Computed values

r2SCAN predicts that AgPd2Te2 (C2/m) has a partial DOS of Ag 4d states at EF per eV and Ag atom of 0.15, a partial DOS of Pd 4d states at EF per eV and Pd atom of 0.57, a partial DOS of Te 5s states at EF per eV and Te atom of 0.026 and a partial DOS of Te 5p states at EF per eV and Te atom of 0.96. r2SCAN gives Mn2Al13 (P-1) a partial DOS of Mn 3d states at EF per eV and Mn atom of 0.83 and a partial DOS of Al 3p states at EF per eV and Al atom of 0.21. r2SCAN+rVV10 predicts that NiCo2Se6 (C2/m) has a partial DOS of Ni 3d states at EF per eV and Ni atom of 0.20, a partial DOS of Co 3d states at EF per eV and Co atom of 0.50 and a partial DOS of Se 4p states at EF per eV and Se atom of 0.41. r2SCAN gives BaGeSi (Pmmm) a partial DOS of Ba 5d states at EF per eV and Ba atom of 0.36, a partial DOS of Ge 4s states at EF per eV and Ge atom of 0.045, a partial DOS of Ge 4p states at EF per eV and Ge atom of 0.38 and a partial DOS of Si 3p states at EF per eV and Si atom of 0.19. r2SCAN gives Au2HfIn (P4/mmm) a partial DOS of Au 5d states at EF per eV and Au atom of 0.097, a partial DOS of Hf 5d states at EF per eV and Hf atom of 0.82, a partial DOS of In 5s states at EF per eV and In atom of 0.14 and a partial DOS of In 5p states at EF per eV and In atom of 0.31. r2SCAN predicts that LaNiAuAl5 (Imm2) has a partial DOS of La 5d states at EF per eV and La atom of 0.46, a partial DOS of La 4f states at EF per eV and La atom of 0.099, a partial DOS of Ni 3d states at EF per eV and Ni atom of 0.27, a partial DOS of Au 5d states at EF per eV and Au atom of 0.064 and a partial DOS of Al 3p states at EF per eV and Al atom of 0.21. r2SCAN gives Y5Ru4Rh (P4/mmm) a partial DOS of Y 4d states at EF per eV and Y atom of 0.35, a partial DOS of Ru 4d states at EF per eV and Ru atom of 0.49 and a partial DOS of Rh 4d states at EF per eV and Rh atom of 0.33. r2SCAN gives Co4Zn5 (I4/mmm) a partial DOS of Co 3d states at EF per eV and Co atom of 0.60 and a partial DOS of Zn 3d states at EF per eV and Zn atom of 0.009. r2SCAN+rVV10 predicts that LaTe2 (lanthanum ditelluride) (Pma2) has a partial DOS of La 5d states at EF per eV and La atom of 0.086, a partial DOS of La 4f states at EF per eV and La atom of 0.021, a partial DOS of Te 5s states at EF per eV and Te atom of 0.005 and a partial DOS of Te 5p states at EF per eV and Te atom of 0.075. r2SCAN predicts that PtZn2Al6 (Immm) has a partial DOS of Pt 5d states at EF per eV and Pt atom of 0.075, a partial DOS of Zn 3d states at EF per eV and Zn atom of 0.010 and a partial DOS of Al 3p states at EF per eV and Al atom of 0.27. r2SCAN predicts that quadruple perovskite LaCu3Ru4O12 has a partial DOS of La 5d states at EF per eV and La atom of 0.068, a partial DOS of La 4f states at EF per eV and La atom of 0.028, a partial DOS of Cu 3d states at EF per eV and Cu atom of 0.090, a partial DOS of Ru 4d states at EF per eV and Ru atom of 1.18 and a partial DOS of O 2p states at EF per eV and O atom of 0.16. r2SCAN predicts that Ca3Pd2Cu7 (R-3m) has a partial DOS of Ca 3d states at EF per eV and Ca atom of 0.38, a partial DOS of Pd 4d states at EF per eV and Pd atom of 0.17 and a partial DOS of Cu 3d states at EF per eV and Cu atom of 0.12. r2SCAN gives Sc2Rh5SnB2 (P4/mbm) a partial DOS of Sc 3d states at EF per eV and Sc atom of 0.21, a partial DOS of Rh 4d states at EF per eV and Rh atom of 0.20, a partial DOS of Sn 5s states at EF per eV and Sn atom of 0.036, a partial DOS of Sn 5p states at EF per eV and Sn atom of 0.097 and a partial DOS of B 2p states at EF per eV and B atom of 0.11. r2SCAN gives Ca2LaIr9 (R-3m) a partial DOS of Ca 3d states at EF per eV and Ca atom of 0.15, a partial DOS of La 5d states at EF per eV and La atom of 0.31, a partial DOS of La 4f states at EF per eV and La atom of 0.081 and a partial DOS of Ir 5d states at EF per eV and Ir atom of 1.09. r2SCAN predicts that Mg15Ga (P-6m2) has a partial DOS of Ga 4s states at EF per eV and Ga atom of 0.072 and a partial DOS of Ga 4p states at EF per eV and Ga atom of 0.52. r2SCAN gives Pd8Bi2Te (C2/m) a partial DOS of Pd 4d states at EF per eV and Pd atom of 0.27, a partial DOS of Bi 6s states at EF per eV and Bi atom of 0.058, a partial DOS of Bi 6p states at EF per eV and Bi atom of 0.37, a partial DOS of Te 5s states at EF per eV and Te atom of 0.078 and a partial DOS of Te 5p states at EF per eV and Te atom of 0.41.